DFT results

Task: estimate the r²SCAN+rVV10 result for Cs3Na2SnP3 [Cmce].
Answer: rms displacement along one axis at 298 K (Cs) 0.155 Å, rms displacement along one axis at 298 K (Na) 0.138 Å, rms displacement along one axis at 298 K (Sn) 0.103 Å and rms displacement along one axis at 298 K (P) 0.118 Å

Q: What does r2SCAN give for BaLaZrN3 [P21/m]?
A: The rms displacement along one axis at 298 K (Ba) is 0.086 Å, the rms displacement along one axis at 298 K (La) is 0.074 Å, the rms displacement along one axis at 298 K (Zr) is 0.067 Å and the rms displacement along one axis at 298 K (N) is 0.093 Å.